Mg2HfZn3 in P4/mmm | DFT-PBEsol | lowest optical-branch frequency at the BZ center (negative for an imaginary mode): 86.16 cm⁻¹
BiMoN3 in Cmcm, orthorhombic, -1% (001) biaxial strain | PET-OMat-S (machine-learned potential) | lowest optical-branch frequency at the BZ center (negative for an imaginary mode): 49.69 cm⁻¹
HfMoPdTi in F-43m, cubic | PET-OMat-S (machine-learned potential) | lowest optical-branch frequency at the BZ center (negative for an imaginary mode): 151.2 cm⁻¹
Au2LaRh in I4/mmm, tetragonal | vdW-DF-C09 | lowest optical-branch frequency at the BZ center (negative for an imaginary mode): 83.61 cm⁻¹
Zr4C3N in P4/mmm | DFT-PBEsol | lowest optical-branch frequency at the BZ center (negative for an imaginary mode): 150.4 cm⁻¹ | basal-plane ρe-ph at room temperature: 17.84 uOhm cm | c-axis ρe-ph at room temperature: 20.84 uOhm cm | λep: 0.388 | mean free path of electrons at room temperature: 9.940 nm
Pb2SSe2Sn in P-3m1, trigonal, +2% (10-10) biaxial strain | DFT (r2SCAN) | lowest optical-branch frequency at the BZ center (negative for an imaginary mode): -53.27 cm⁻¹
Bi3SbSe2Te4 in R3m | rVV10 | lowest optical-branch frequency at the BZ center (negative for an imaginary mode): 18.61 cm⁻¹
Co4LaPd in Cmmm, orthorhombic | DFT (r2SCAN) | lowest optical-branch frequency at the BZ center (negative for an imaginary mode): -58.32 cm⁻¹
ordered Hg0.25Zn0.75Te in P-43m, cubic | hybrid DFT (HSE06) | lowest optical-branch frequency at the BZ center (negative for an imaginary mode): 36.71 cm⁻¹
Ca8N2Sb2TeSe in Amm2 | DFT (r2SCAN) | lowest optical-branch frequency at the BZ center (negative for an imaginary mode): 52.34 cm⁻¹
ZrPd3Au2 in Cmmm, +1% biaxial strain in the (001) plane | hybrid DFT (HSE06) | lowest optical-branch frequency at the BZ center (negative for an imaginary mode): 77.64 cm⁻¹
ordered YSc0.5In0.5N2 in P4/mmm, tetragonal, -1% (001) biaxial strain | BEEF-vdW | lowest optical-branch frequency at the BZ center (negative for an imaginary mode): -198.4 cm⁻¹
K2Na2O4Si in C2/m, monoclinic | SevenNet-l3i5+D3(BJ) (machine-learned potential) | lowest optical-branch frequency at the BZ center (negative for an imaginary mode): -277.5 cm⁻¹
AlBaCuSi2 in I-4m2, tetragonal, +1.6% [001] uniaxial strain | SevenNet-l3i5 (machine-learned potential) | lowest optical-branch frequency at the BZ center (negative for an imaginary mode): 58.92 cm⁻¹
InGa5Te3Se3 in Cm, +2% uniaxial strain along [010], other dimensions held | r2SCAN+D3(BJ) | lowest optical-branch frequency at the BZ center (negative for an imaginary mode): 42.23 cm⁻¹
B4N3P in P3m1 | PET-OMat-S (machine-learned potential) | lowest optical-branch frequency at the BZ center (negative for an imaginary mode): 215.2 cm⁻¹
La2Pd3 in Immm, orthorhombic | MACE-MPA-0 (machine-learned potential) | lowest optical-branch frequency at the BZ center (negative for an imaginary mode): 44.83 cm⁻¹
RhTiZr in P4/nmm, tetragonal | HSE03 | lowest optical-branch frequency at the BZ center (negative for an imaginary mode): 92.65 cm⁻¹
AsB5N2P2 in I-4m2, tetragonal, pressure: 7.5 GPa | PET-OMat-S (machine-learned potential) | lowest optical-branch frequency at the BZ center (negative for an imaginary mode): 168.8 cm⁻¹
Na2O6SnTe in R-3, rhombohedral | DFT (r2SCAN) | lowest optical-branch frequency at the BZ center (negative for an imaginary mode): 74.31 cm⁻¹
Cd2OSe in P3m1, trigonal, pressure: 1 GPa | DFT (r2SCAN) | lowest optical-branch frequency at the BZ center (negative for an imaginary mode): 31.78 cm⁻¹
C2TaTi2 in C2/c, monoclinic | DFT-PBEsol | lowest optical-branch frequency at the BZ center (negative for an imaginary mode): 150.2 cm⁻¹ | λep: 0.383 | mean free path of electrons at room temperature: 6.731 nm
CrTi5 in P-1, triclinic | SevenNet-l3i5 (machine-learned potential) | lowest optical-branch frequency at the BZ center (negative for an imaginary mode): 83.84 cm⁻¹
AuCoOSr2 in P4/mmm, tetragonal | DFT (r2SCAN) | lowest optical-branch frequency at the BZ center (negative for an imaginary mode): 53.01 cm⁻¹
ordered CdS0.4Te0.6 in I-4m2, tetragonal | PET-OMAD-S (machine-learned potential) | lowest optical-branch frequency at the BZ center (negative for an imaginary mode): 28.99 cm⁻¹ | isotropic average of the lattice thermal conductivity tensor at room temperature: 3.417 W/mK | lattice thermal conductivity κ⊥ (normal to c) at room temperature: 3.964 W/mK | directionally averaged lattice thermal conductivity at room temperature without isotope scattering: 3.458 W/mK
BiIrTi in F-43m, cubic, pressure: 2 GPa | vdW-DF-cx | lowest optical-branch frequency at the BZ center (negative for an imaginary mode): 168.5 cm⁻¹
Cu2SiSrTe4 in I222, orthorhombic | PET-OMat-S (machine-learned potential) | lowest optical-branch frequency at the BZ center (negative for an imaginary mode): -43.64 cm⁻¹
FeNaS3 in R-3, rhombohedral, +1% (0001) biaxial strain | DFT-PBEsol | lowest optical-branch frequency at the BZ center (negative for an imaginary mode): 64.95 cm⁻¹
Al2N3Sc in I-4m2, tetragonal, pressure: 5 GPa | DFT-PBEsol | lowest optical-branch frequency at the BZ center (negative for an imaginary mode): 204.5 cm⁻¹ | isotropic average of the lattice thermal conductivity tensor at room temperature: 91.69 W/mK | lattice thermal conductivity κ⊥ (normal to c) at room temperature: 115.3 W/mK | directionally averaged lattice thermal conductivity at room temperature without isotope scattering: 91.76 W/mK
AlCu2Sc3 in P4/mmm, tetragonal | PET-OMat-S (machine-learned potential) | lowest optical-branch frequency at the BZ center (negative for an imaginary mode): 95.78 cm⁻¹
C3MoSiTa in P3m1, trigonal | DFT-PBEsol | lowest optical-branch frequency at the BZ center (negative for an imaginary mode): 76.81 cm⁻¹
Ga6HfMg in P4/mmm, tetragonal | DFT-PBEsol | lowest optical-branch frequency at the BZ center (negative for an imaginary mode): 73.06 cm⁻¹ | basal-plane ρe-ph at room temperature: 19.76 uOhm cm | c-axis ρe-ph at room temperature: 19.12 uOhm cm | λep: 0.620 | mean free path of electrons at room temperature: 6.422 nm